When a substitutional In impurity at the Mo site (In_{Mo}) (site 4 of 4) in Mo2S3Te in Pmm2 (on 1 of 8 sublattice sites) is calculated with vdW-DF-C09, the computed largest gap near EF is 0.487 eV and the computed highest occupied to lowest unoccupied eigenvalue gap is 0.000 eV.
When SnPtGe in F-43m is calculated with PET-MAD-S 1.6 (machine-learned potential) (remark: without LO-TO splitting), the highest optical phonon frequency at Γ is 151 cm^-1.
When a substitutional Lu impurity at the Y site (Lu_{Y}) (14-fold site) in Y6PdIn2 in P-62m (on 1 of 18 sublattice sites) is calculated with r2SCAN, the electronic DOS in a window of about ±0.4 eV centered on the Fermi energy is 1.274 states/eV per atom.
We ran r2SCAN on a neutral Ge monovacancy (V_{Ge}) in LaPdZnGe2 in I-4m2 (supercell of 25 atoms) and found that its electronic DOS in a window of about ±0.4 eV centered on the Fermi energy is 0.367 states/eV per atom.
We ran PBEsol on a (010)-oriented surface of IrPTe in Pmn21 (thickness t = 4.9 Å) and found that its E_surf is 1.43 J m⁻².
When a (010)-oriented film of GdSi (roughly 8 Å in thickness, outermost Gd sites occupied by La) is calculated with HISS, the electronic DOS in a window of about ±0.2 eV centered on the Fermi energy is 0.308 states/eV per atom, the spin polarisation near the Fermi level is 28.83 % and the largest single-site spin moment (m_max) is 7.353 Bohr magnetons.
We ran SevenNet-0 (machine-learned potential) on Cu4ZnHgSn2Se6Te2 in Cm and found that its S-wave velocity of the polycrystalline material is 1.408 km/s and its θD from elastic constants is 159.6 K.
We ran HSE06 on a neutral Si monovacancy (V_{Si}) (site 2 of 4) in SnGe11Si4 in P1 (32-atom supercell, referenced to the pure elements) (remark: doubtful: it includes the strain energy of another functional's geometry) and found that its E_form is 3.30 eV.
We ran r²SCAN+rVV10 on Pt substituting for Ni in Sc4Ni2ZnGa in R-3m (1 in 8) and found that its ΔE_sub is -1.83 eV.
We ran r2SCAN on a substitutional Cu impurity at the Cd site (Cu_{Cd}) in Mg2Cd2Se3Te in C2 (x_Cu = 8.33%) and found that its computed largest gap near EF is 1.562 eV and its computed highest occupied to lowest unoccupied eigenvalue gap is 0.189 eV.
When a substitutional Cr impurity at the Fe site (Cr_{Fe}) in FeGe2 in I4/mcm (on 1 of 8 sublattice sites) is calculated with PBEsol, the ΔE_sub is 0.46 eV.
When a (0001)-oriented film of Pt3Ag2 (roughly 12 Å in thickness, outermost Pt sites occupied by Ni) is calculated with HSE12s (remark: doubtful: the run may have ended in a false, metastable or unconverged electronic or spin state), the electronic DOS in a window of about ±0.2 eV centered on the Fermi energy is 0.286 states/eV per atom, the spin polarisation near the Fermi level is -2.19 % and the largest single-site spin moment (m_max) is 1.000 Bohr magnetons.
When a (10-10)-oriented surface of BaMgAu in P-62m (thickness t = 21.0 Å) is calculated with r2SCAN, the E_surf is 0.59 J m⁻².
When a (10-11)-oriented surface of VMo6 in R-3m (thickness t = 7.5 Å) is calculated with PBEsol, the electronic DOS in a window of about ±0.2 eV centered on the Fermi energy is 0.873 states/eV per atom.
We ran PBEsol on CaLaPdAg in Pm and found that its incompressibility is 57 GPa.
We ran PET-OMat-S (machine-learned potential) on InSbTe2 in R3m and found that its G_VRH is 11.26 GPa, its Hill-averaged Young's modulus is 28.05 GPa, its second-order elastic constant C11 is 32.82 GPa, its second-order elastic constant C12 is 11.29 GPa, its second-order elastic constant C13 is 11.67 GPa and its second-order elastic constant C33 is 30.29 GPa.
We ran r2SCAN on Sc4CSe2S in Cmmm and found that its incompressibility is 101 GPa.
When a neutral Pt monovacancy (V_{Pt}) (site 1 of 3) in SnPt3SSe7 in P3m1 (36-atom supercell, referenced to the pure elements) is calculated with r2SCAN (remark: doubtful: it includes the strain energy of another functional's geometry), the E_form is 3.48 eV.
When a neutral Se monovacancy (V_{Se}) (site 1 of 5) in Pb7SSe5Te in Cm (supercell of 42 atoms) is calculated with r²SCANh, the computed largest gap near EF is 0.844 eV and the computed highest occupied to lowest unoccupied eigenvalue gap is 0.844 eV.
We ran r2SCAN on a neutral interstitial O atom (O_{i}) in Hf4Zr3N7 in C2/m (supercell of 42 atoms) and found that its maximum host-atom displacement is 0.299 Å.
We ran PBEsol on a neutral Cu monovacancy (V_{Cu}) (site 2 of 7) in Cu14ZnGe in Amm2 (48-atom supercell, referenced to the pure elements) and found that its E_form is 1.30 eV.
We ran r2SCAN on a substitutional Se impurity at the Te site (Se_{Te}) (site 1 of 5) in Mg2Cd2ZnTe5 in Cm (on 1 of 15 sublattice sites) and found that its a is 7.836 Å, its lattice parameter b is 4.524 Å, its c-axis length is 18.68 Å, its mean dopant–neighbour distance over the 4 closest atoms is 2.626 Å and its volumetric strain based on volume per atom is -1.536 %.
We ran PBEsol on a substitutional Fe impurity at the Rh site (Fe_{Rh}) (14-fold site) in Sc3RhPt3 in R-3 (on 1 of 4 sublattice sites) and found that its electronic DOS in a window of about ±0.4 eV centered on the Fermi energy is 0.641 states/eV per atom, its spin polarisation near the Fermi level is -13.84 %, its total magnetic moment per cell is 3.434 Bohr magnetons and its largest single-site spin moment (m_max) is 3.105 Bohr magnetons.
We ran r2SCAN on a substitutional Pd impurity at the Co site (Pd_{Co}) in Ru6CoAg in P4/mmm (on 1 of 4 sublattice sites) and found that its electronic DOS in a window of about ±0.4 eV centered on the Fermi energy is 1.261 states/eV per atom.
We ran PBEsol on Sc6Te3SeS2 in C2/m and found that its electronic DOS in a window of about ±0.4 eV centered on the Fermi energy is 0.477 states/eV per atom, its G_VRH is 46.12 GPa, its Hill-averaged Young's modulus is 117.0 GPa, its Poisson's ratio (Voigt–Reuss–Hill average) is 0.268, its longitudinal wave velocity of the polycrystalline aggregate is 5.264 km/s and its S-wave velocity of the polycrystalline material is 2.962 km/s.
When a (100)-oriented surface of FeCoPt4Ni2 in I4/mmm (thickness t = 3.8 Å) is calculated with PBEsol, the E_surf is 2.50 J m⁻².
We ran PBEsol on Hf2TaNbGe2 in Immm and found that its E_f is -0.65 eV atom⁻¹.
We ran HSE06 on a (001)-oriented surface of Ir2Rh in I41/amd (thickness t = 5.7 Å) (remark: doubtful: it includes the strain energy of another functional's geometry) and found that its E_surf is 3.06 J m⁻².
When the (101) surface of ScAgAs2 in P4/nmm (10.7 Å film) is calculated with HSE06, the electronic DOS in a window of about ±0.2 eV centered on the Fermi energy is 0.264 states/eV per atom.
We ran vdW-DF-cx on Ca5As3 in P63/mcm and found that its electronic DOS in a window of about ±0.4 eV centered on the Fermi energy is 0.240 states/eV per atom.
We ran GAM on a substitutional N impurity at the O site (N_{O}) (site 4 of 4) in GdBiO3 in Cm (x_N = 16.7%) and found that its total magnetic moment per cell is 15 Bohr magnetons and its largest single-site spin moment (m_max) is 6.744 Bohr magnetons.
We ran EAM (force field) on Pt3AuPd2Cu6 in I4mm (remark: doubtful: it relaxed to a cell whose proportions differ from the given one's by over 8%) and found that its S-wave velocity of the polycrystalline material is 1.814 km/s and its θD from elastic constants is 257.5 K.